First-principles data

## the gas-phase reaction Si(NHiPr)(NMe2)3 → Si(NMe2)3 + NHiPr
a collision-limit estimate on CCSD(T)//PBE0-D3(BJ) results
remark: not checked against measurements
log10 of an upper bound on the high-pressure rate constant in s⁻¹ (200 °C): -27.6
log10 of an upper bound on the high-pressure rate constant in s⁻¹ (300 °C): -19.0
log10 of an upper bound on the high-pressure rate constant in s⁻¹ (400 °C): -13.0

## gas-phase reaction ZrCp2F2 → ZrCp2F + F
a collision-limit estimate on ωB97M-V//PBE0-D3(BJ) results
remark: not checked against measurements
log10 of an upper bound on the high-pressure rate constant in s⁻¹ (200 °C): -45.8
log10 of an upper bound on the high-pressure rate constant in s⁻¹ (300 °C): -34.7
log10 of an upper bound on the high-pressure rate constant in s⁻¹ (400 °C): -26.9

## gas-phase reaction BH3(NH3) → BH3 + NH3
a collision-limit estimate on r2SCAN-D4//PBE0-D3(BJ) results
remark: not checked against measurements
log10 of an upper bound on the high-pressure rate constant in s⁻¹ (200 °C): 3.5
log10 of an upper bound on the high-pressure rate constant in s⁻¹ (300 °C): 6.0
log10 of an upper bound on the high-pressure rate constant in s⁻¹ (400 °C): 7.7

## gas-phase reaction Ca(EtCp)2 → Ca(EtCp) + EtCp
a collision-limit estimate on r2SCAN-D4//PBE0-D3(BJ) results
remark: not checked against measurements
log10 of an upper bound on the high-pressure rate constant in s⁻¹ (200 °C): -21.0
log10 of an upper bound on the high-pressure rate constant in s⁻¹ (300 °C): -13.7
log10 of an upper bound on the high-pressure rate constant in s⁻¹ (400 °C): -8.6